Calculated properties

(101)-oriented alpha-cristobalite SiO2 with a silanol number of 4.9 OH/nm2 (all single silanols), reaction Mg-O-H* + LaCp3 → Mg-O-La(C5H5)2* + CpH (next cycle's ligand exchange; following O-H* + MgCp2 → O-Mg(C5H5)* + CpH and then O-Mg(C5H5)* + H2O → O-Mg(OH)* + CpH; the grafted Mg is bonded to two O and one OH of the surface), cell area 1.63 nm² / r2SCAN+rVV10 (remark: the reference surface relaxed to a lower form; the starting fragment isn't quite the equation's) / ZPE correction to the activation energy relative to the adsorbed state: -0.14 eV / ΔZPE (separated reactants → transition state): -0.15 eV / ZPE correction to E_ads (before reaction): -0.02 eV / change in zero-point energy from isolated reactants to isolated products: -0.07 eV
otherwise clean AlN(10-10) surface, reaction OH* + H* → O* + H2(g) (elimination from an adsorbed fragment; the group's H leaves with the other site's H, and its O atom bonds to that site) at two bonded surface atoms (Al-OH and N-H), cell area 1.23 nm² / r2SCAN+rVV10 (remark: its electronic state is in doubt) / zero-point vibrational energy correction to the activation barrier: -0.24 eV
Ge(100)-(2×1) fully covered by OH–Ge–Ge–H dimers, all oriented the same way within the row, etch step (*Ge)2(*GeH)Ge(OH) + HF(g) → (*Ge)2(*GeH)GeF + H2O(g) (HF replacing OH), the Ge whose 1.80 Å bond is severed, initially bonded to O (1.80 Å) and Ge (2.44, 2.45, 2.52 Å), simulation cell of 1.28 nm² / r2SCAN+rVV10 / zero-point energy correction to the barrier relative to the adsorbed reactant: 0.00 eV / ΔZPE (separated reactants → TS): 0.09 eV / ZPE correction to E_ads (before reaction): 0.09 eV / zero-point contribution to ΔE_rxn from separated reactants to separated products: 0.02 eV
hydroxylated α-Al2O3(0001) surface bearing 15.3 bridging OH per nm², reaction O-H* + (O)2GaEt* → (O)3Ga* + C2H6 (later ligand exchange; following O-H* + GaEt3 → O-GaEt2* + C2H6 and then O-H* + O-GaEt2* → (O)2GaEt* + C2H6; the grafted Ga is bonded to two O and one OH of the surface), cell area 1.37 nm² / r2SCAN+rVV10 / zero-point vibrational energy correction to the activation barrier: -0.13 eV / ZPVE correction to the reaction energy to the separated products: -0.04 eV
bare TiN(100) surface, reaction WF6 → WF5* + F* (dissociative adsorption), 1.16 nm² supercell / r2SCAN+rVV10 (remark: its electronic state is in doubt) / ZPE correction to the activation barrier, relative to the adsorbed state: -0.02 eV / ZPE(TS) − ZPE(separated reactants): 0.00 eV / ΔZPE_ads before reaction: 0.02 eV
InAs (111)B (clean, 2x2 reconstruction), reaction Si2H6(g) → SiH3* + SiH3* (dissociative adsorption) at two atoms of one trimer (bare As and bare As), 1.92 nm² supercell / r2SCAN+rVV10 / ZPE correction to the activation barrier, relative to the adsorbed state: -0.03 eV / ZPE(TS) − ZPE(separated reactants): 0.00 eV / ΔZPE_ads before reaction: 0.03 eV / zero-point energy correction to the reaction energy from the separated reactants to the product: 0.04 eV
H-terminated Si0.5Ge0.5(100)-(2×1) with one H per dimer atom, etch step (*Ge)(*Si)(*SiH)Ge(OH) + H2O(g) → (*Ge)(*SiH)Ge(OH)2 + *SiH (H2O breaking the Ge-Si back bond), Ge site, starting neighbours O 1.81 Å, Si 2.40 Å, Si 2.48 Å, Ge 2.45 Å, the 2.40 Å bond breaks, 1.22 nm² surface cell / r2SCAN+rVV10 (remark: one random arrangement of the alloy) / zero-point energy correction to the barrier relative to the adsorbed reactant: -0.11 eV / ΔZPE (separated reactants → TS): -0.04 eV / ZPE correction to E_ads (before reaction): 0.07 eV / ZPE correction to the reaction energy (separated reactants → product): 0.01 eV
(111)-oriented silicon in which every top surface atom carries one Cl atom, etch step (*Si)3SiCl + NH3(g) → (*Si)3Si(NH2) + HCl(g) (NH3 replacing Cl), cell area 1.15 nm² / r2SCAN+rVV10 / zero-point energy correction to the barrier relative to the adsorbed reactant: 0.03 eV / ΔZPE (separated reactants → TS): 0.05 eV / ZPE correction to E_ads (before reaction): 0.02 eV / zero-point contribution to ΔE_rxn from separated reactants to separated products: -0.10 eV
otherwise clean GaAs(110), strained by −1.5% in its plane, reaction CH3* + H* → CH4(g) (recombinative desorption) at two bonded surface atoms (Ga-CH3 and As-H), 1.31 nm² cell / r2SCAN+rVV10 / ZPE correction to E_a: -0.07 eV / ZPE(separated products) − ZPE(initial state): 0.03 eV
otherwise clean Ge(001)-2×1, with one Ga atom as the first atom's partner in its dimer, reaction Cl* + H* → HCl(g) (recombinative desorption) at neighbouring atoms of two dimers in one row (Ge-Cl and Ge-H), 2.56 nm² cell / r2SCAN+rVV10 (remark: the saddle may be that of another motion) / ZPE correction to E_a: -0.04 eV
hydroxylated monoclinic HfO2(-111), with 2.3 terminal OH and 2.3 bridging OH per nm², reaction O-H* + O-Sn(NMe2)3* → (O)2Sn(NMe2)2* + HNMe2 (later ligand exchange; following O-H* + Sn(NMe2)4 → O-Sn(NMe2)3* + HNMe2; the grafted Sn is bonded to two O of the surface), 1.31 nm² cell / r2SCAN+rVV10 / ZPE correction to E_a: -0.09 eV
clean InP(111)A-2×2, reaction CCl4(g) → CCl3* + Cl* (dissociative adsorption; CCl3 goes to the P atom and Cl to the In atom) at two bonded surface atoms (bare In and bare P), 1.80 nm² cell / r2SCAN+rVV10 / ZPE correction to the activation barrier, relative to the adsorbed state: -0.03 eV / ZPE(TS) − ZPE(separated reactants): -0.02 eV / ΔZPE_ads before reaction: 0.01 eV / zero-point energy correction to the reaction energy from the separated reactants to the product: 0.01 eV
clean m-WO3(001), etch step CCl4(g) → CCl3 (near the surface, with no covalent bond to it) + Cl (on 1 W), where the CCl3 is held as a cation (CCl4 breaking its C-Cl bond), 1.08 nm² supercell / r2SCAN+rVV10 (remark: the saddle may be that of another motion) / ZPE correction to the activation energy from the adsorbed state: 0.00 eV / ΔZPE of the transition state relative to the separated reactants: 0.02 eV
bare Al(111) facet, reaction ZnEt* → Zn* + Et* (further dissociation; following ZnEt2 → ZnEt* + Et*; the grafted Zn is bonded to three Al of the surface), 1.10 nm² supercell / r2SCAN+rVV10 / ZPE correction to E_a: -0.04 eV / change in the calculated reaction energy on including ZPE: -0.02 eV
clean Si(001)-2×1 at an in-plane strain of +3.0%, reaction C (second layer) + Si (top layer) → C (top layer) + Si (second layer) (direct exchange between the top two layers; the two bonded atoms swap places directly, with no adatom or vacancy to help), 2.51 nm² supercell / r2SCAN+rVV10 (remark: a bare dimer is flat rather than buckled in some state; a structure isn't fully relaxed; its electronic state is in doubt; on this stretched face a flat dimer may be lower; the reference surface relaxed to a lower form; the surface rearranged as it relaxed) / ZPE correction to E_a: -0.01 eV
bare β-Si3N4(0001), reaction SiH2(NEt2)2 → SiH2(NEt2)* + NEt2* (dissociative adsorption), cell area 1.50 nm² / r2SCAN+rVV10 / ZPE correction to the activation energy relative to the adsorbed state: -0.08 eV / ΔZPE (separated reactants → transition state): 0.01 eV
bare GaSb(110), etch step (*Sb)2(*SbF)GaF → the surface without it + GaF(g) (GaF leaving; once the site has reacted with 1 F2), 1.58 nm² cell / r2SCAN+rVV10 (remark: it's only for a move to another site; the saddle may be that of another motion) / ZPVE correction to the reaction barrier: -0.04 eV
(110) facet of ZnF2, ligand transfer F* + B(CH3)3 → CH3* + BF(CH3)2, which hands CH3 to a top Zn atom (originally bonded to 5 F), 1.65 nm² supercell / r2SCAN+rVV10 / ZPE correction to the activation energy from the adsorbed state: -0.04 eV / ΔZPE of the transition state relative to the separated reactants: -0.03 eV / zero-point energy correction to the pre-reaction adsorption energy: 0.01 eV / zero-point vibrational energy correction to the overall reaction energy, separated reactants to separated products: -0.02 eV
bare Co(0001) facet, reaction WCl5 → WCl4* + Cl* (dissociative adsorption), 0.84 nm² supercell / r2SCAN+rVV10 (remark: its electronic state is in doubt) / ZPE correction to the activation barrier, relative to the adsorbed state: -0.01 eV / ΔZPE_ads before reaction: 0.01 eV / zero-point energy correction to the reaction energy from the separated reactants to the product: 0.01 eV
Y2O3(111) (bixbyite, Ia-3, fluorinated surface, 3.1 F/nm²), ligand transfer F* + Al(CH3)3 → CH3* + AlF(CH3)2, which hands CH3 to a top Y atom (originally bonded to 3 O and 3 F), 1.94 nm² supercell / r2SCAN+rVV10 (remark: the reagent may bind far more strongly at the surface's O; the saddle may be that of another motion) / ZPE correction to the activation energy from the adsorbed state: 0.00 eV
amorphous form of HfF4, ligand transfer F* + Si(CH3)3(NMe2) → NMe2* + SiF(CH3)3, which hands NMe2 to a top Hf atom (originally bonded to 6 F), 1.39 nm² supercell / r2SCAN+rVV10 (remark: one site of one small amorphous model) / ZPE correction to the activation energy from the adsorbed state: -0.02 eV / ΔZPE of the transition state relative to the separated reactants: 0.00 eV / zero-point energy correction to the pre-reaction adsorption energy: 0.02 eV / zero-point vibrational energy correction to the overall reaction energy, separated reactants to separated products: 0.01 eV
hydroxylated wurtzite ZnO(0001) surface with a bridging OH density of 5.6 nm⁻², reaction O-ZnMe* + H2O → O-Zn(OH)* + CH4 (co-reactant's ligand exchange; following O-H* + ZnMe2 → O-ZnMe* + CH4; the grafted Zn is bonded to one O and one OH of the surface), 1.08 nm² supercell / r2SCAN+rVV10 (remark: the polar slab has an unscreened field) / ZPE correction to the activation barrier, relative to the adsorbed state: -0.14 eV / ZPE(TS) − ZPE(separated reactants): -0.01 eV / ΔZPE_ads before reaction: 0.13 eV / zero-point vibrational energy (ZPVE) correction to the reaction energy between separated reactants and separated products: 0.08 eV
otherwise clean InN(10-10) surface, reaction H2(g) + Cl* → H* + HCl(g) (exchange with a surface group; the molecule's H atom bonds to the surface group's Cl atom, and the rest of the molecule stays on the surface) at a surface In atom, H adsorbed on a neighbouring N atom, 1.61 nm² slab cell / r2SCAN+rVV10 (remark: the saddle may be that of another motion) / ZPE correction to the activation barrier, relative to the adsorbed state: -0.01 eV / ZPE(TS) − ZPE(separated reactants): 0.08 eV
otherwise clean AlAs(110), reaction SiH3* → SiH2* + H* (decomposition of an adsorbed fragment; the group's H moves to a surface Al atom that is two bonds from its site, and its Si atom bonds to a surface As atom that is three or more bonds from its site) at two bonded surface atoms (Al-SiH3 and As-H), 1.36 nm² cell / r2SCAN+rVV10 / zero-point vibrational energy correction to the activation barrier: -0.05 eV / zero-point correction to the reaction energy: -0.01 eV
bare Pd(111) facet, reaction MoCl5 → MoCl4* + Cl* (dissociative adsorption), 1.05 nm² supercell / r2SCAN+rVV10 (remark: r2SCAN+rVV10's magnetism here may be an artefact) / ZPE correction to the activation barrier, relative to the adsorbed state: -0.01 eV / ZPE(TS) − ZPE(separated reactants): 0.00 eV / ΔZPE_ads before reaction: 0.01 eV / zero-point energy correction to the reaction energy from the separated reactants to the product: 0.00 eV
In2O3(111) (bixbyite, Ia-3, fluorinated surface, 3.4 F/nm²), ligand transfer F* + AlCl(CH3)2 → CH3* + AlFCl(CH3), which hands CH3 to a top In atom (originally bonded to 3 O and 3 F; already with 2 CH3 in place of as many F; already 2.7 Å from its original site), 1.78 nm² supercell / r2SCAN+rVV10 (remark: the reagent may bind far more strongly at the surface's O) / ZPE correction to the activation energy from the adsorbed state: -0.01 eV / zero-point energy correction to the pre-reaction adsorption energy: 0.01 eV
bare (110) surface of rutile SnO2, ligand transfer O* + MoF6 → O-MoF5* + F*, which hands F to a top Sn atom (originally bonded to 5 O), 1.29 nm² supercell / r2SCAN+rVV10 (remark: sensitive to the slab's thickness; the saddle may be that of another motion) / ZPE correction to the activation energy from the adsorbed state: -0.02 eV / ΔZPE of the transition state relative to the separated reactants: 0.05 eV
bare Cu(111) facet, reaction N2H4 → NH2* + NH2* (dissociative adsorption), 0.88 nm² supercell / r2SCAN+rVV10 / ZPE correction to the activation barrier, relative to the adsorbed state: -0.15 eV / ZPE(TS) − ZPE(separated reactants): -0.09 eV / ΔZPE_ads before reaction: 0.07 eV / zero-point energy correction to the reaction energy from the separated reactants to the product: -0.06 eV
bare rutile GeO2(110), etch step *Ge + *OH + HCl(g) → *Ge-Cl + H2O(g) (HCl turning OH into H2O; once the site has reacted with 1 HCl), 1.07 nm² cell / r2SCAN+rVV10 (remark: sensitive to the slab's thickness) / zero-point energy correction to the barrier relative to the adsorbed reactant: -0.05 eV / ΔZPE (separated reactants → TS): 0.01 eV / ZPE correction to E_ads (before reaction): 0.06 eV / zero-point contribution to ΔE_rxn from separated reactants to separated products: 0.02 eV
hydroxylated hexagonal La2O3(0001), with 10.0 OH per nm², etch step *La + *OH + HF(g) → *La-F + H2O(g) (HF turning OH into H2O), 1.20 nm² cell / r2SCAN+rVV10 (remark: the saddle covers only a later part of the step; the surface has many forms, and lower ones may exist; the surface is metastable, as it has a lower form) / zero-point correction to the activation barrier (from the start of the path): 0.01 eV / ΔZPE (separated reactants → TS): 0.13 eV
unpassivated β-Ga2O3(010), reaction TiCl4 → TiCl3* + Cl* (dissociative adsorption), 1.37 nm² supercell / r2SCAN+rVV10 (remark: other bonds change too; the saddle covers only a later part of the step) / zero-point contribution to the forward activation energy, from the start of the path: 0.00 eV / ZPE(TS) − ZPE(separated reactants): 0.04 eV
a-Ta2O5 with 4.7 OH/nm², reaction O-Ti(NMe2)3* + H2O → O-Ti(NMe2)2(OH)* + HNMe2 (co-reactant's ligand exchange; following O-H* + Ti(NMe2)4 → O-Ti(NMe2)3* + HNMe2; the grafted Ti is bonded to two O and one OH of the surface), 1.27 nm² supercell / r2SCAN+rVV10 (remark: one patch of a glass that a learned potential made; other bonds change too) / ZPE correction to the activation barrier, relative to the adsorbed state: -0.11 eV / ZPE(TS) − ZPE(separated reactants): 0.00 eV / zero-point vibrational energy (ZPVE) correction to the reaction energy between separated reactants and separated products: 0.09 eV